First-principles data

formula	space group	system	theory	remark	substitution energy [eV]
4H-zinc sulphide	-	In at the Zn position (site 1 of 2), 1 out of 16	r2SCAN meta-GGA	-	2.15
PtSeTe	#156	Bi at the Se position, 1 out of 9	DFT (PBE)	-	0.20
In3NAs2	#156	S at the N position, 1 out of 4	r2SCAN meta-GGA	doubtful	-2.87
NaCdP	#186	Li at the Cd position, 1 out of 8	PW91	doubtful: it includes the strain energy of another functional's geometry	-0.04
Na3AsSe3	P213	I substituting for Se, 1 in 12	DFT (PBEsol)	-	-0.08
YRu2Si2	#139	Al at the Si position, 1 out of 10	DFT (PBEsol)	-	1.39
Cd2HgS2Se	P3m1	Al substituting for Hg, 1 in 4	DFT (PBEsol)	doubtful: it includes the strain energy of another functional's geometry	-1.17
Mg2CdZnS4	#121	Sb at the Zn position, +1.2% biaxial strain in the (001) plane, 1/4 doping	SevenNet-0 (machine-learned potential)	-	2.00
bismuth oxyselenide	#139	Ti at the Bi position, 1 out of 10	DFT (PBE)	doubtful	-2.57
copper cobalt sulfide	#141	Ga at the Cu position, 1 out of 4	PET-MAD-S 1.6 (machine-learned potential)	-	-0.85
SnSiS2Se2	#5	Bi at the Si position, doped at 1 in 5, biaxially strained by +3% in the (001) plane (tetragonal {110})	SevenNet-0 (machine-learned potential)	-	1.81
NaCl-type tin arsenide	-	Si at the As position, 1 out of 16	r2SCAN meta-GGA	doubtful: it includes the strain energy of another functional's geometry	0.99
Mo4SSeTe6	#6	Bi at the Mo position (site 1 of 4), 1 out of 8	DFT-LDA	doubtful: it includes the strain energy of another functional's geometry	3.24
spinel nickel germanate	-	Ga at the Ge position, 1 out of 4	DFT (PBEsol)	-	-0.16
Ge3Si3N8	#166	Ga at the Si position, 1 out of 6	DFT (PBEsol)	-	3.76
CuCrBr4	#10	Se at the Br position (next to 1 Cr and 2 Cu), 1 out of 16	r2SCAN meta-GGA	doubtful: it includes the strain energy of another functional's geometry	0.80